DFT results

Sc4Bi3Se in Cmmm (P2/m order) was studied in PBEsol, where its volume per atom equals 24.6 Å³ per atom. Within LDA, Ca2TlGaN2 in No. 99 is found to have a volume per atom of 16.5 Å³ per atom. Within r2SCAN-L, CaAg6Ge2 in No. 123 is found to have a volume per atom of 19.4 Å³ per atom. Within BEEF-vdW, Ta8SeS3 in I4mm (at 6 GPa) is found to have a volume per atom of 17.0 Å³ per atom. Ag2PdSe2 in No. 36 was studied in PBEsol, where its volume per atom equals 19.2 Å³ per atom. Within PET-MAD-S 1.6 (machine-learned potential), In4N3P in No. 9 is found to have a volume per atom of 17.7 Å³ per atom. Within PET-OMAD-S (machine-learned potential), CsLiInBi in No. 160 is found to have a volume per atom of 35.8 Å³ per atom. Within MACE-MPA-0+D3(BJ) (machine-learned potential), Ga7AlTe3Se5 in P3m1 (-0.75% biaxial strain in the (0001) plane) is found to have a volume per atom of 26.1 Å³ per atom. Within PBEsol, Sr4Ga6O12S in No. 217 is found to have a volume per atom of 18.5 Å³ per atom. Within rVV10, WMo2S2Se2Te2 in No. 156 is found to have a volume per atom of 22.6 Å³ per atom. IrAsF6 in No. 148 was studied in BLYP, where its volume per atom equals 14.9 Å³ per atom. YInCu2O2Se2 in No. 99 was studied in PBEsol, where its volume per atom equals 15.9 Å³ per atom. Within r2SCAN, Sc2ZnAl in No. 123 is found to have a volume per atom of 18.9 Å³ per atom. Sr2Pt3AuGa4 in No. 115 (+2% biaxial strain in the (001) plane) was studied in MACE-MPA-0 (machine-learned potential), where its volume per atom equals 21.1 Å³ per atom. YLu5Ru4Ni2 in No. 139 was studied in HSE06, where its volume per atom equals 18.4 Å³ per atom. Within HSE06, CdPbHg4Se2Te4 in No. 5 is found to have a volume per atom of 33.6 Å³ per atom.